DFT results

Cu(111) (clean surface), reaction [C7H7N]H* + Ru(EtCp)2 → [C7H7N]Ru(EtCp)* + EtCpH (Ru(EtCp)2 = bis(ethylcyclopentadienyl)ruthenium) at a full inhibitor layer of p-toluidine (bound by toluidine → C7H8N* + ½ H2; 4.0 per nm²), less one molecule per cell,, supercell area 1.48 nm², p<sub>gas</sub> = 10 Pa
functional: transition-state theory on rev-vdW-DF2//r2SCAN+rVV10
remark: not checked against measurements; a lower path may exist; a spectator ligand has slipped on or left its metal; with estimated vibrations
base-10 logarithm of the unimolecular rate constant from the adsorbed state in s⁻¹ at 250 °C: -7.9

amorphous HfO<sub>2</sub> film surface with an areal OH density of 6.7/nm², reaction O-[C3H9Si]* + HfCp(OMe)3 → O-Hf(C5H5)(OMe)2* + [C3H9Si]OMe (HfCp(OMe)3 = (cyclopentadienyl)trimethoxohafnium) at a full inhibitor layer of (dimethylamino)trimethylsilane (bound by SiMe3(NMe2) + H* → SiC3H9* + C2H7N; 2.5 per nm²), less one molecule per cell,, supercell area 1.19 nm², p<sub>gas</sub> = 10 Pa
functional: transition-state theory on rev-vdW-DF2//r2SCAN+rVV10
remark: not checked against measurements; from a constrained structure, not a true saddle; one patch of a glass that a learned potential made; with estimated vibrations
base-10 logarithm of the unimolecular rate constant from the adsorbed state in s⁻¹ at 250 °C: 0.4

dried a-SiO<sub>2</sub> with strained, exposed Si sites and 1.4 free OH/nm², reaction HfCl4 → HfCl3* + Cl*, supercell area 1.45 nm², p<sub>gas</sub> = 10 Pa
functional: transition-state theory on optB88-vdW//r2SCAN+rVV10
remark: r2SCAN+rVV10 missed its lab check on sticking probabilities; one patch of a glass that a learned potential made; other bonds change too; the slab has a lower form; with estimated vibrations
base-10 logarithm of the unimolecular rate constant from the adsorbed state in s⁻¹ at 250 °C: 2.6

W(110) (clean surface), reaction Hf(MeCp)2Me(OMe) → Hf(MeCp)2(OMe)* + Me* (Hf(MeCp)2Me(OMe) = methoxo(methyl)bis(methylcyclopentadienyl)hafnium) at a full inhibitor layer of butanethiol (bound by BuSH → C4H9S* + ½ H2; 6.1 per nm²), less one molecule per cell,, supercell area 1.48 nm², p<sub>gas</sub> = 10 Pa
functional: transition-state theory on rev-vdW-DF2//r2SCAN+rVV10
remark: not checked against measurements; from a constrained structure, not a true saddle; the reference layer relaxed to a lower form; with estimated vibrations
base-10 logarithm of the unimolecular rate constant from the adsorbed state in s⁻¹ at 250 °C: -46.5

bare TiN(100) surface, reaction Ru(chd)(CO)3 → C9H7O3Ru* + H* (by C-H scission, on the surface's metal atoms; Ru(chd)(CO)3 = tricarbonyl(1,3-cyclohexadiene)ruthenium) at a full inhibitor layer of aniline (bound by aniline → C6H6N* + ½ H2; 4.5 per nm²), supercell area 1.78 nm², p<sub>gas</sub> = 10 Pa
functional: transition-state theory on optB88-vdW//r2SCAN+rVV10
remark: not checked against measurements; from a constrained structure, not a true saddle; with estimated vibrations
base-10 logarithm of the unimolecular rate constant from the adsorbed state in s⁻¹ at 250 °C: -33.7

O-precovered Ru(0001) (θ = 0.25 ML, hcp hollows, 2×2 structure), reaction HfCp(NMe2)3 → Hf(NMe2)3* + C5H5* (HfCp(NMe2)3 = (cyclopentadienyl)tris(dimethylamido)hafnium), supercell area 1.01 nm², p<sub>gas</sub> = 10 Pa
functional: transition-state theory on rev-vdW-DF2//r2SCAN+rVV10
remark: this method missed its lab check on sticking probabilities; crowded by its periodic images; from a constrained structure, not a true saddle; the adsorbed molecule has a nearly broken bond; with estimated vibrations
base-10 logarithm of the unimolecular rate constant from the adsorbed state in s⁻¹ at 250 °C: 6.6